formula	symmetry	system	theory	remark	result
hexagonal CdIn	P-6m2	-	DFT (r2SCAN)	doubtful	Fermi-surface average of vF 13.39 10⁵ m/s
TaNbP2	P-6m2	+0.75% biaxial strain in the (0001) plane	DFT (PBEsol)	-	Fermi-surface average of vF 3.805 10⁵ m/s; strain-induced change in total energy 1.465 meV/atom; mean in-plane normal stress in the tension-positive convention 2.176 GPa
α-Ti	P63/mmc	+1.5% [1-100] uniaxial strain	DFT (r2SCAN)	doubtful	Fermi-surface average of vF 2.938 10⁵ m/s
hexagonal HfN	P63/mmc	-1.6% [0001] uniaxial strain	DFT (r2SCAN)	doubtful	Fermi-surface average of vF 7.189 10⁵ m/s
MgPd3	Pm-3m	on the lattice of MgAg3	DFT (PBE)	doubtful	Fermi-surface average of vF 2.806 10⁵ m/s
rhombohedral BInSb2	R3m	-	DFT (PBEsol)	doubtful	Fermi-surface average of vF 4.639 10⁵ m/s
cubic Sb	Pm-3m	-	DFT-LDA	-	Fermi-surface average of vF 15.84 10⁵ m/s
AlSn	P3m1	-	WC+SOC	doubtful	Fermi-surface average of vF 9.308 10⁵ m/s